DFT results

Crystal; Case; Functional; Remark; Adsorption energy, negative when adsorption is favourable [eV]
NH₃-adsorbed α-cristobalite SiO₂ (101) surface, 4.9 single silanol groups/nm²; molecularly adsorbed at 0.61 per nm²; r2SCAN+rVV10; this method missed its lab check; -0.72